r2SCAN predicts that chalcopyrite MgSiAs2 in I-42d has a formation energy of -0.42 eV/atom. r2SCAN gives Sc2OSe2 in Pnma a formation energy of -2.54 eV/atom. r2SCAN+U gives NaMoO2 in R-3m a formation energy of -1.98 eV/atom. r2SCAN+rVV10 predicts that PrCs3Sb2O6 in P-3m1, No. 164 has a formation energy of -2.15 eV/atom. r2SCAN predicts that Ga3ZnTi2 in Cmmm, No. 65 has a formation energy of -0.47 eV/atom. r2SCAN gives IrTi3N in Imma, No. 74 a formation energy of -1.31 eV/atom. r2SCAN gives MgCa3O4 in Cmmm, No. 65 a formation energy of -3.07 eV/atom. r2SCAN gives Co15Fe2La2 in R-3m, No. 166 a formation energy of -0.01 eV/atom. r2SCAN gives B-ditantalum pentoxide a formation energy of -3.09 eV/atom. Experiment gives Ta2O5 (β) a formation enthalpy of -489 kcal/mol (powder, 298.15 K, combustion bomb calorimetry). r2SCAN predicts that kalsilite (KAlSiO4) in P63 has a formation energy of -3.02 eV/atom. When KAlSiO4 (P63) is measured, the formation enthalpy is -3.1308 eV/atom (kalsilite, 298 K). PBEsol gives SnTl2Sb2Se6 in P-31m, No. 162 a formation energy of -0.30 eV/atom. r2SCAN+U gives Al2VF9 in P-3m1 a formation energy of -3.63 eV/atom. r2SCAN gives CuBSeS in Cc, No. 9 a formation energy of -0.31 eV/atom. r2SCAN+rVV10 gives AlCdSbS in R3m, No. 160 a formation energy of -0.56 eV/atom. r2SCAN gives FeInSn in Fddd a formation energy of 0.11 eV/atom. rev-vdW-DF2 predicts that GaAsSe3 in Cmc21, No. 36 has a formation energy of -0.28 eV/atom. r2SCAN gives FeCoB2 in Pmc21 a formation energy of -0.24 eV/atom. r2SCAN gives calcium tellurate in Pbcn, No. 60 a formation energy of -1.96 eV/atom. r2SCANh predicts that Ni4SrO8 in R-3m, No. 166 has a formation energy of -1.41 eV/atom. r2SCAN predicts that GaNiHf4 in P4/mcc, No. 124 has a formation energy of -0.38 eV/atom. r2SCAN predicts that Cr3AlMg2S8 in R-3m, No. 166 has a formation energy of -1.30 eV/atom. r2SCAN predicts that Ca2RhO4 in Cmce has a formation energy of -2.25 eV/atom. r2SCAN+rVV10 predicts that SnLa3Si in Cmmm, No. 65 has a formation energy of -0.77 eV/atom. r2SCAN predicts that InNi2Zr2 in P4/mbm, No. 127 has a formation energy of -0.55 eV/atom.